{"compound": "ordered ZrS1.5Te0.5", "space_group": "P3m1", "system": "point defect V_Zr^{0} (3-fold site), 24-site supercell", "method": "DFT-LDA", "remark": "doubtful", "mean density of states in a window of roughly ±0.4 eV centred on EF [states/eV per atom]": 0.453}
{"compound": "LaRu2Al2B", "space_group": "P4/mmm", "method": "optB88-vdW", "mean density of states in a window of roughly ±0.4 eV centred on EF [states/eV per atom]": 0.409}
{"compound": "Ta2NbWMo2", "space_group": "Cmm2", "system": "point defect Hf_Nb, 1/4 substitution", "method": "r²SCAN+D3(BJ)-ATM", "mean density of states in a window of roughly ±0.4 eV centred on EF [states/eV per atom]": 0.730}
{"compound": "fcc Ti", "method": "revPBE", "mean density of states in a window of roughly ±0.4 eV centred on EF [states/eV per atom]": 1.704}
{"compound": "ordered Ta0.5Nb1.5VN3", "space_group": "P3m1", "system": "point defect W_Nb (site 2 of 3), 16.7% W-doped", "method": "DFT-LDA", "mean density of states in a window of roughly ±0.4 eV centred on EF [states/eV per atom]": 0.222}
{"compound": "TiNbAlC", "space_group": "P-6m2", "method": "DFT (PBEsol)", "mean density of states in a window of roughly ±0.4 eV centred on EF [states/eV per atom]": 0.345}
{"compound": "LaFe4P12", "space_group": "Im-3", "system": "point defect Ni_Fe, 25% Ni-doped", "method": "DFT (PBEsol)", "remark": "doubtful", "mean density of states in a window of roughly ±0.4 eV centred on EF [states/eV per atom]": 0.225}
{"compound": "CoMoSi4", "space_group": "Cmmm", "method": "revPBE", "mean density of states in a window of roughly ±0.4 eV centred on EF [states/eV per atom]": 0.580, "spin polarization around the Fermi energy [%]": -5.63, "maximum local spin moment [μB]": 0.499}
{"compound": "Sr2VReO6", "space_group": "Fm-3m", "method": "DFT (PBE)", "remark": "doubtful", "mean density of states in a window of roughly ±0.4 eV centred on EF [states/eV per atom]": 0.441, "maximum local spin moment [μB]": 0.952}
{"compound": "ordered Hf0.75Zr0.25N", "space_group": "Pm-3m", "method": "DFT (PBE)", "mean density of states in a window of roughly ±0.4 eV centred on EF [states/eV per atom]": 0.313, "G_VRH [GPa]": 157.8, "isotropic Young's modulus in the Voigt–Reuss–Hill (VRH) scheme [GPa]": 395.3, "C11 [GPa]": 586.9, "C12 [GPa]": 106.1, "C44 [GPa]": 118.3}
{"compound": "CoCuGa3", "space_group": "P3m1", "system": "point defect Ir_Co, 1/6 substitution", "method": "DFT (PBE)", "mean density of states in a window of roughly ±0.4 eV centred on EF [states/eV per atom]": 0.331}
{"compound": "TiSi", "space_group": "Cmmm", "system": "point defect W_Ti, 1/16 substitution", "method": "DFT (PBE)", "mean density of states in a window of roughly ±0.4 eV centred on EF [states/eV per atom]": 0.609}